Computed values

PBEsol on HSE06 geometries run on HfO₂ [#29], complex formed by a F-for-O substitution and a Zr-for-Hf substitution, charge 0, spin 1/2, on the O site with 3 Hf at a mean 2.10 Å, about C1 symmetry, nucleus: O with 3 Hf at 2.13 to 2.18 Å and 1 Zr at 2.19 Å, 2.19 Å from the atom with the most spin (remark: the electron may be partly the host's own) finished: a_iso(¹⁷O) = -0.56 MHz, axial component of the ¹⁷O hyperfine tensor, (A∥ − A_iso)/2 = -6.01 MHz, ¹⁷O nuclear quadrupole coupling e²Qq/h = 0.66 MHz, N↑ − N↓ in the atom's Voronoi cell = 0.076 electrons
PBEsol on HSE06 geometries run on monoclinic ZrO₂ [#14], vanadium-for-Zr substitution, charge 0, spin 1/2, about C1 symmetry, nucleus: O with 3 Zr at 2.07 to 2.17 Å, 2.69 Å from the atom with the most spin finished: a_iso(¹⁷O) = -5.49 MHz, axial component of the ¹⁷O hyperfine tensor, (A∥ − A_iso)/2 = -1.22 MHz, ¹⁷O nuclear quadrupole coupling e²Qq/h = 1.41 MHz, N↑ − N↓ in the atom's Voronoi cell = 0.007 electrons